According to r²SCAN, a random solid solution of Hf0.75Mo0.25O2 in P21/c has a mixing energy of 13.1 meV/atom, an interaction parameter of 0.209 eV per shared site, a net spin moment of 0.00 μB/atom, a density of 9.28 g/cm³ and a volume above Vegard's law of 0.3 %. At the r²SCAN level, a random alloy of V0.5Nb1.5GaC in P63/mmc shows a mixing energy of 23.1 meV/atom, an interaction parameter of 0.246 eV per shared site, a density of 7.40 g/cm³ and a volume above Vegard's law of 0.6 %. According to r²SCAN, a random solid solution of AgGaS0.208Se1.792 in I-42d has a mixing energy of 1.9 meV/atom, an interaction parameter of 0.040 eV per shared site, a density of 5.52 g/cm³ and a volume above Vegard's law of -0.1 %. According to r²SCAN, a random solid solution of Mo0.5Sn0.5Ni3 in Pmmn has a mixing energy of 20.6 meV/atom, an interaction parameter of 0.330 eV per shared site, a density of 9.78 g/cm³ and a volume above Vegard's law of 0.0 %. According to r²SCAN, a random alloy of In1.792Lu0.208O3 in Ia-3 has a mixing energy of 8.8 meV/atom, an interaction parameter of 0.236 eV per shared site, a density of 7.30 g/cm³ and a volume above Vegard's law of 0.1 %. According to r²SCAN+rVV10, a random solid solution of PbSe0.743Po0.257 in Fm-3m has a mixing energy of 23.5 meV/atom, an interaction parameter of 0.246 eV per shared site, a density of 8.61 g/cm³ and a volume above Vegard's law of 0.4 %. At the r²SCAN level, a random solid solution of Ta0.75Cr0.25 in Im-3m shows a mixing energy of 119.1 meV/atom, an interaction parameter of 0.635 eV per shared site, a density of 14.73 g/cm³ and a volume above Vegard's law of 0.5 %. According to r²SCAN+rVV10, a random alloy of CdGe0.5Si0.5As2 in I-42d has a mixing energy of 0.8 meV/atom, an interaction parameter of 0.013 eV per shared site, a density of 5.34 g/cm³ and a volume above Vegard's law of 0.0 %. According to r²SCAN, a random solid solution of ScCo0.5Pt0.5Si in Pnma has a mixing energy of 20.2 meV/atom, an interaction parameter of 0.242 eV per shared site, a density of 7.12 g/cm³ and a volume above Vegard's law of 0.3 %. At the r²SCAN+rVV10 level, a random solid solution of Cu2GeTe1.467Se1.533 in Imm2 shows a mixing energy of 15.2 meV/atom, an interaction parameter of 0.122 eV per shared site, a density of 5.93 g/cm³ and a volume above Vegard's law of 0.1 %. According to r²SCAN+rVV10, a random alloy of Mo0.95Pt0.05S2 in R3m has a mixing energy of 24.5 meV/atom, an interaction parameter of 1.549 eV per shared site, a net spin moment of 0.00 μB/atom, a density of 5.02 g/cm³ and a volume above Vegard's law of 0.9 %. At the r²SCAN level, a random solid solution of Ba0.5Ca0.5Al4 in I4/mmm shows a mixing energy of 6.8 meV/atom, an interaction parameter of 0.137 eV per shared site, a density of 2.93 g/cm³ and a volume above Vegard's law of 0.0 %.